Crystal	Symmetry	System	Theory	Remark	Result
lanthanum aluminum fluoride LaAlF₆	Fm-3m, cubic	-	DFT-r2SCAN	doubtful	hole effective mass (harmonic mean over directions) 5.809 m_0
Ba₂SrIn₂AsP₃	Cm, monoclinic	-	MACE-MPA-0+D3(BJ) (machine-learned potential)	-	v_t (polycrystal) 2.126 km s⁻¹; elastic-constant Debye temperature T_D 231.8 K
Y2Ge2Bi	P4/mbm	Sb substituting for Bi, 1 in 6	MS0	-	density of states within about 0.4 eV of the Fermi energy 0.520 states/eV per atom
Sc-Ti-Ni compound ScTiNi	P-62m, hexagonal	(10-10) slab, 3.6 Å film	DFT-HSE06	-	density of states within about 0.2 eV of the Fermi energy 0.533 states/eV per atom; spin polarization near the Fermi level -8.57 %; maximum local spin moment 1.187 Bohr magnetons
Ti-Cu-Al compound Ti₄Cu₃Al	P4mm, tetragonal	V(Ti)⁰ (site 3 of 4), 32-atom cell, from the pure elements	r²SCAN+D3(BJ)-ATM	-	ΔE_f 2.99 eV
neodymium rhodium silicide NdRhSi₃	I4mm, tetragonal	-	AM05+U	-	density of states within about 0.4 eV of the Fermi energy 0.315 states/eV per atom; spin polarization near the Fermi level 2.71 %; maximum local spin moment 2.892 Bohr magnetons
strontium hafnium sulfide Sr₂Hf₃S₈	C2/m, monoclinic	Br(S) (site 1 of 3), 1 in 16	DFT-HSE06	-	calculated max. energy gap near E_F 2.598 eV; calculated E_LUMO − E_HOMO 0.000 eV
scandium iridium boride Sc₂Ir₆B	Fm-3m, cubic	Ti(Sc), 1 in 8	DFT-HSE06	-	energy of substitution 0.01 eV
Y2ZrInO	P4/mmm	-	OFR2	-	density of states within about 0.4 eV of the Fermi energy 0.696 states/eV per atom
YSc₂RhAl₃Si₂	Amm2, orthorhombic	Y(Al)⁰ (site 2 of 2), 36-atom cell, from the pure elements	r²SCAN+D3(BJ)+SOC	doubtful: it includes the strain energy of another functional's geometry	ΔE_f 2.03 eV
Ta-Au-Al compound Ta₂AuAl	I4/mmm, tetragonal	-	DFT-r2SCAN	-	unit-cell parameter a 3.911 Å; cell length c 8.761 Å; mass density 14.52 g/cm3; average nearest-neighbor distance 2.765 Å; separation of the closest pair of atoms 2.765 Å
sodium barium gallium fluoride NaBaGaF₆	P312, trigonal	Fᵢ⁰, 27-atom cell	DFT-PBEsol	-	net spin magnetic moment per cell 1 Bohr magnetons; maximum local spin moment 0.559 Bohr magnetons
barium palladium zinc antimonide BaPdZnSb₂	P4/nmm, tetragonal	-	DFT-PBEsol	without LO-TO splitting	ω_max(Γ) 172 cm⁻¹
tin bismuth telluride Sn₄BiTe₅	R-3m, rhombohedral	Bi(Te)⁰ (site 3 of 3), 30-atom cell, from the pure elements	DFT-HSE06	doubtful: it includes the strain energy of another functional's geometry	ΔE_f 0.08 eV
In5Ga3As8	Pmm2	S substituting for As (site 1 of 6), 1 in 16	DFT-HSE06	-	calculated max. energy gap near E_F 0.438 eV; calculated E_LUMO − E_HOMO 0.000 eV
CdSbO₂F	P2₁/m, monoclinic	-	rVV10	-	formation enthalpy -1.66 eV atom⁻¹
Pd-Cu-Sn compound Pd₅CuSn₂	Pbam, orthorhombic	Nᵢ⁰, 32-atom cell	DFT-HSE06	-	density of states within about 0.4 eV of the Fermi energy 0.279 states/eV per atom
ordered Zr₀.₅Ti₀.₅Ge₀.₅Si₁.₅	C2, monoclinic	(100) slab, 6.5 Å film	DFT (LDA)	-	WF 4.34 eV
barium iridium germanide BaIr₄Ge₆	I-42m, tetragonal	(001) slab, 13.4 Å film	DFT-HSE06	-	calculated bandgap 0.00 eV
ordered In₀.₂Ga₀.₈P₀.₈As₀.₂	R3m, rhombohedral	(11-20) slab, 7.9 Å film	PBEsol+D3(BJ)	doubtful: it includes the strain energy of another functional's geometry	specific surface energy 1.02 J/m^2
Pd-Ga compound PdGa₃	Cmcm, orthorhombic	(100) slab, 5.1 Å film	DFT-PBEsol	doubtful	density of states within about 0.2 eV of the Fermi energy 0.417 states/eV per atom
IrSi	P21/c	(100) surface, 12.6 Å film	r²SCAN+rVV10	doubtful: it includes the strain energy of another functional's geometry	specific surface energy 2.05 J/m^2
dihafnium silicide	I4/mcm, tetragonal	Nb(Hf), 6.25% Nb	DFT-r2SCAN	-	unit-cell parameter a 6.528 Å; cell length c 5.168 Å; mean dopant–neighbour distance over the 15 closest atoms 3.142 Å; atomic volume change ΔΩ/Ω_0 -0.942 %
barium strontium indium oxide Ba₂SrInO	P4/mmm, tetragonal	V(Ba)⁰, 40-atom cell	DFT-r2SCAN	-	mean radial displacement of the defect's first coordination shell (positive outward) 0.136 Å; displacement d_max of the most displaced host atom 0.431 Å
niobium silicide Nb₃Si₂	P4/mbm, tetragonal	(101) slab, 10.8 Å film	DFT-r2SCAN	-	density of states within about 0.2 eV of the Fermi energy 0.529 states/eV per atom
half-Heusler ZrRuSb	-	Si(Sb), 1 in 8	DFT-r2SCAN	-	unit-cell parameter a 6.284 Å; mean dopant–neighbour distance over the 4 closest atoms 2.660 Å; atomic volume change ΔΩ/Ω_0 -1.409 %
wurtz-stannite MgCu₂SiSe₄	-	Pd(Cu), 1 in 8	r²SCAN+rVV10	-	net spin magnetic moment per cell 1 Bohr magnetons; maximum local spin moment 0.417 Bohr magnetons
InGa₂AsSb₂	Imm2, orthorhombic	(010) slab, 12.9 Å film	HISS	-	ionization potential (IP) 5.25 eV
Ni7Al	Fm-3m	neutral B interstitial, 32-atom cell	r²SCAN+rVV10	doubtful	net spin magnetic moment per cell 14.21 Bohr magnetons
lanthanum gallium aluminum oxide LaGaAl₂O₆	P-1, triclinic	-	DFT-r2SCAN	doubtful	hole effective mass (harmonic mean over directions) 1.228 m_0
ordered Sn₀.₂₅Ge₀.₇₅	Pmm2, orthorhombic	V(Ge)⁰ (next to 2 Ge and 2 Sn), 32-atom cell, Sn-rich	MACE-MPA-0 (machine-learned potential)	-	ΔE_f 1.16 eV
Mn3Pt5	P2/m	neutral Mn vacancy (next to 2 Mn and 10 Pt), 32-atom cell, Mn-rich	DFT-PBEsol	-	ΔE_f 2.01 eV